DFT results

According to r2SCAN+rVV10, P-6m2 NbN(10-11) on C2/m MnPS3(001) has a shortest interfacial contact distance of 2.39 angstrom and an interface dipole of -1.15 eV.